1. hexagonal Li2Ba (P6/mmm): PBE+D3 elastic modulus C13 7.33 GPa, elastic modulus C33 11.22 GPa, elastic modulus C44 9.50 GPa, Voigt-Reuss-Hill Poisson ratio ν_VRH 0.238, longitudinal wave speed c_L in a polycrystal 2.848 km/s, polycrystalline shear wave velocity 1.669 km/s
2. monoclinic In2GeHfO7 (Cm): MACE-MPA-0+D3(BJ) (machine-learned potential) minimum optical phonon frequency ω_min at the Γ point (imaginary modes negative) 73.50 cm^-1
3. trigonal PtTeSe (P3m1): DFT (LDA) DOS near E_F (about ±0.2 eV) 0.349 states/eV per atom, avg. Fermi velocity v_F 5.091 10⁵ m/s
4. monoclinic Ni4Co2FeMn (C2/m): DFT-PBEsol d_min(Mn–first shell) 2.462 angstrom, longest Mn–X distance (X = first-shell neighbor) 2.476 angstrom
5. rhombohedral ordered GeS0.5Se0.5 (R-3m): PET-OMat-S (machine-learned potential) elastic modulus C44 50.76 GPa, Voigt-Reuss-Hill Poisson ratio ν_VRH 0.254, longitudinal wave speed c_L in a polycrystal 4.549 km/s, polycrystalline shear wave velocity 2.614 km/s, Debye temperature from elastic constants 311.1 K
6. cubic Cs2S (Fm-3m): GW (G0W0 from PBE) theoretical E_g (direct) 3.801 eV
7. ZrSi5N8 (Pm): DFT-PBE mass density 3.491 g/cm3, mean distance to the closest neighbouring atom 1.761 angstrom, a-axis lattice constant 7.830 angstrom, b 3.004 angstrom, unit-cell edge length c 7.881 angstrom, angle between the a and c axes of the conventional cell 118.1 degrees
8. orthorhombic GaAgSeS (I212121), -1% biaxial strain in the (001) plane: PET-MAD-S 1.6 (machine-learned potential) mean atomic volume 23.0 Å³ per atom